Simulation summary

r²SCAN predicts that the Au-In compound Au13In2 in P-1 has an Au 5d partial density of states at the Fermi level per eV per Au atom of 0.085, an In 5s partial density of states at the Fermi level per eV per In atom of 0.11 and an In 5p partial density of states at the Fermi level per eV per In atom of 0.45.

r²SCAN gives SrPtAl2 in Cmcm a Sr 4d partial density of states at the Fermi level per eV per Sr atom of 0.51, a Pt 5d partial density of states at the Fermi level per eV per Pt atom of 0.17 and an Al 3p partial density of states at the Fermi level per eV per Al atom of 0.44.